Calculated properties

We ran r2SCAN on KO5PuTi [C2/c] and found that its hole effective density of states (Nv) at 300 K is 9.1e+19 per cm³, its VB1–VB2 splitting in the spin channel of the VBM is 0.16 eV and its absolute energy difference between the majority- and minority-spin VBMs is 1.06 eV. When O5PW [P2_12_12_1] is calculated with r²SCAN+U, the hole effective density of states (Nv) at 300 K is 1.3e+20 per cm³, the VB1–VB2 splitting in the spin channel of the VBM is 0.00 eV and the absolute energy difference between the majority- and minority-spin VBMs is 2.83 eV. When Br4Cl2K2U [C2/m] is calculated with r²SCAN+U, the hole effective density of states (Nv) at 300 K is 3.4e+20 per cm³, the VB1–VB2 splitting in the spin channel of the VBM is 0.02 eV and the absolute energy difference between the majority- and minority-spin VBMs is 0.92 eV. When LaO12Ti6 [Cm] is calculated with r²SCAN+U, the hole effective density of states (Nv) at 300 K is 7.1e+20 per cm³, the VB1–VB2 splitting in the spin channel of the VBM is 0.01 eV and the absolute energy difference between the majority- and minority-spin VBMs is 2.98 eV.